compound & space group & functional & mean Bader charge on lanthanum atoms [e] & mean Bader charge on tantalum atoms [e] & mean Bader charge on oxygen atoms [e] \\
\hline
LaO4Ta & Pbca, #61 & DFT (r2SCAN) & 2.23 & 3.02 & -1.31 \\